First-principles data

| crystal | space group | theory | remark | formation energy [eV atom⁻¹] |
|---|---|---|---|---|
| RbNaBr$_2$ | P4/nmm | PBEsol | - | -1.69 |
| Cs3TaTe2Po2 | Fmm2 | mBEEF | - | -0.80 |
| CaZrSb2 | R3m | optB86b-vdW | doubtful: it includes the strain energy of another functional's geometry | -0.79 |
| Zr$_2$BTe | P6$_3$/mmc | PBEsol | - | -0.88 |
| Pt$_2$Fe$_5$Pd | I4/mmm | PET-OMat-S (machine-learned potential) | - | -0.11 |
| Sc$_2$TiO | P6$_3$/mmc | HSE06 | - | -1.48 |
| Mg$_2$Ir$_3$Sb | P-3m1 | vdW-DF-cx | - | -0.29 |
| MgHfAg$_4$ | Cmmm | SevenNet-l3i5 (machine-learned potential) | - | -0.05 |
| HgPb$_3$Se$_4$ | P-43m | r2SCAN+rVV10+SOC | - | -0.24 |
| SrRh$_2$B$_2$N | I4/mmm | PBEsol | - | -0.82 |
| Ta$_2$NbCo$_6$Cu$_3$ | Immm | HSE06 | - | 0.21 |
| Sn$_2$Si$_3$Ge$_3$ | Pm | PET-OMat-S (machine-learned potential) | - | 0.09 |
| V$_2$Ru$_2$Co$_3$Pt | Fmmm | r²SCAN | - | -0.12 |
| Pb$_2$Zn$_2$Se$_3$Te | Pm | r²SCAN | - | -0.62 |
| Y4Se5S | P-1 | SCAN+rVV10 | - | -2.18 |
| LuScO$_4$ | Cm | PBEsol | - | -2.98 |